Calculated properties

v2-sregTM predicts that ZrTi5N6 (zirconium titanium nitride) in P4/mmm, tetragonal has a density of states within about 0.4 eV of the Fermi level of 0.407 states/eV per atom. LDA predicts that a neutral interstitial N atom (N_i) in Ta3TiC2Sn2 in P3m1, trigonal (periodic cell with 32 atoms) has a density of states within about 0.4 eV of the Fermi level of 0.473 states/eV per atom.